Calculated properties

compound, space group, system, functional, unit-cell parameter a [Å], unit-cell parameter b [Å], length of lattice vector c [Å], mean dopant-site bond length (CN = 12) [Å], per-atom volume change ΔV/V0 [%]
TiMoAl4, Amm2, "zinc dopant on an aluminum site (site 3 of 4), 1/24 substitution", r2SCAN, 3.997, 3.826, 11.96, 2.800, -0.250